r2SCAN meta-GGA run on SnAl4In3Ba2 (space group P-4m2, no. 115) finished: volume-normalised absorption cross-section of a small spherical particle in water over 400–700 nm = 11 μm²/μm³, volume-normalised absorption cross-section of a small spherical particle in water over 700–1350 nm = 4.3 μm²/μm³
r2SCAN meta-GGA run on Cu2Si (space group Cmcm, no. 63) finished: volume-normalised absorption cross-section of a small spherical particle in water over 400–700 nm = 12 μm²/μm³, volume-normalised absorption cross-section of a small spherical particle in water over 700–1350 nm = 3.5 μm²/μm³
r2SCAN meta-GGA run on PdGe2 (space group Pnnm) finished: volume-normalised absorption cross-section of a small spherical particle in water over 400–700 nm = 9.7 μm²/μm³, volume-normalised absorption cross-section of a small spherical particle in water over 700–1350 nm = 5.4 μm²/μm³
r2SCAN meta-GGA run on Sn3Ga3Sc2 (space group Pmmm, no. 47) finished: volume-normalised absorption cross-section of a small spherical particle in water over 400–700 nm = 11 μm²/μm³, volume-normalised absorption cross-section of a small spherical particle in water over 700–1350 nm = 2.9 μm²/μm³